## rhombohedral PbZnTe2 (space group R3m), biaxially strained by +1% in the (0001) plane
rVV10 results
minimum optical phonon frequency ω_min at the Γ point (imaginary modes negative): 21.74 cm^-1

## tetragonal Ti4Ag3AuCd8 (space group I4/mmm)
MACE-MPA-0 (machine-learned potential) results
minimum optical phonon frequency ω_min at the Γ point (imaginary modes negative): 46.22 cm^-1